Simulation summary

crystal	symmetry	system	method	remark	result
HfZrO4	P21, #4	Vac_{Zr} defect	r2SCAN with HSE06 band edges	-	number of unpaired electrons in the -3 charge state 1
ferroelectric LiNbO3	-	Nb_{i} defect	r2SCAN with HSE06 band edges	-	number of unpaired electrons in the +1 charge state 0.00
Rb2MoO2F4	Ama2, #40	Vac_{O} defect	r2SCAN with HSE06 band edges	further charges may be stable	number of unpaired electrons in the 0 charge state 2
Li4UO5	I4/m, #87	Vac_{U} defect	r2SCAN with HSE06 band edges	-	number of unpaired electrons in the +2 charge state 4